Computed values

Formula & Space group & System & Theory & Remark & Result \\
\hline
reaction Ru(EtCp)2* → Ru(cyclo[C(CHCH3)CHCHCHCH])(EtCp)* + H* on Al-terminated RuAl(100) precovered with 14.9 Al per nm² & - & 1.61 nm² surface supercell & optB88-vdW//rev-vdW-DF2 & the same calculation in rev-vdW-DF2 missed its lab check on clean surfaces' barriers; the barrier may be too high, as the path starts above the reactants' lowest state; the layer is metastable; only an estimate, as no saddle converged & E$_{a}$ from the adsorbed reactant 1.95 eV; E$_{TS}$ − E(gas-phase reactant) 0.83 eV; change in apparent activation energy relative to the clean surface, both measured from the gas phase 0.44 eV \\
hydroxylated anatase TiO$_{2}$(001) slab with 4.7 terminally bound OH per nm² of surface & - & O atom (bonded to C, and to Ti of the surface) of intact adsorbed EtCOOH, θ = 0.78 nm⁻² & HSE06 ΔSCF on r2SCAN+rVV10 geometries & the real surface's full reconstruction is left out & O 1s binding energy (referenced to the vacuum level of the adsorbate-free surface, calibrated to one measured line) 537.80 eV; O 1s BE shift from the substrate signal 2.05 eV \\
gas-phase protolysis SiH(N(CH3)2)3 + CH3OH → SiH(N(CH3)2)2(OCH3) + HN(CH3)2 & - & - & r2SCAN-D4//ωB97X-D3(BJ) & - & ΔH of reaction at 298 K -49.3 kJ/mol \\
4H-SiC & P63mc & Ga on Si's site next to a vacancy of Si, on the hexagonal site of Si and the quasi-cubic site of Si, net spin 3 μB at charge -2 and 2 μB at charge -3 & DFT-HSE06 & the spin is unsure; the pair isn't bound at some charges; the carrier changes its orbital on the way; from an extrapolated curve; such barriers missed their lab check, and real ones can be far lower & classical electron-capture energy barrier from the crossing of the configuration-coordinate curves, initial charge -2 0.02 eV \\